According to DFT (PBEsol), WMo4Si3 in I4/mcm has a volume of 14.1 A^3/atom.